Computed values

## calcium gallium oxide (Ca₂Ga₂O₅) in Ima2, electrons as charge carriers
HSE06 + spin-orbit coupling results
600 K Seebeck coefficient when doped to 1e+18 carriers per cubic centimeter: -443 uV/K
600 K Seebeck coefficient when doped to 1e+19 carriers per cubic centimeter: -249 uV/K
600 K Seebeck coefficient when doped to 1e+20 carriers per cubic centimeter: -90 uV/K